Computed values

Calculations on F replacing O next to a H interstitial in monoclinic HfO<sub>2</sub> [No. 14] (3-coordinate O site, mean O–Hf bond length 2.08 Å, spin-only moments 0 μB (charge 0) and 1 μB (charge -1)) with HSE06 + one-dimensional multiphonon theory (remark: one charge is never the lowest (negative U); from an extrapolated curve; such values missed their lab check badly, and real capture can be far faster) yield a direct multiphonon capture cross-section at 300 K (electron capture at charge 0) of 1.3e-16 cm², a direct multiphonon capture cross-section at 150 K (electron capture at charge 0) of 5.6e-18 cm², a direct multiphonon capture cross-section at 450 K (electron capture at charge 0) of 5.3e-16 cm², a direct multiphonon capture coefficient at 300 K (electron capture at charge 0) of 1.2e-09 cm³/s and an activation energy of the capture cross-section near 300 K (electron capture at charge 0) of 0.10 eV.

With DD-r2SCAN + one-dimensional multiphonon theory with HSE06 coupling, we obtain for a C interstitial in 4H-SiC (spin magnetic moments of 1 and 0 μB in charge states -1 and -2, respectively) (remark: such values missed their lab check badly, and real capture can be far faster) a direct multiphonon capture cross-section at 300 K (electron capture at charge -1) of 1.2e-16 cm².

Calculations on a vacancy of O in beta-Ga2O3 [C2/m] (on the O site with 4 Ga neighbours at a mean 2.01 Å, net spin 0 μB at charge +2 and 1 μB at charge +1, in a metastable form at charge +1) with DD-r2SCAN + one-dimensional multiphonon theory with HSE06 coupling (remark: one charge is never the lowest (negative U); from an extrapolated curve; near or past the s-wave limit, so it only shows fast capture; such values missed their lab check badly, and real capture can be far faster) yield a direct multiphonon capture cross-section at 300 K (electron capture at charge +2) of 8.9e-12 cm².

Calculations on Pt on Si's site next to interstitial Na in diamond cubic Si [Fd-3m] (net spin 1 μB at charge +2 and 0 μB at charge +1) with HSE06 + one-dimensional multiphonon theory (remark: the spin is unsure; the pair isn't bound at some charges; one charge would lose its carrier to a band; the carrier changes its orbital on the way; such values missed their lab check badly, and real capture can be far faster) yield a direct multiphonon capture cross-section at 300 K (hole capture at charge +1) of 6e-17 cm², a direct multiphonon capture cross-section at 150 K (hole capture at charge +1) of 8.6e-18 cm², a direct multiphonon capture cross-section at 450 K (hole capture at charge +1) of 1.2e-16 cm², a direct multiphonon capture coefficient at 300 K (hole capture at charge +1) of 9.4e-10 cm³/s and an activation energy of the capture cross-section near 300 K (hole capture at charge +1) of 0.05 eV.